Calculated properties

Task: estimate the PBEsol result for the (110) surface of ZrAg5 in P4/mmm (6.2 Å film).
Answer: electron work function 4.23 eV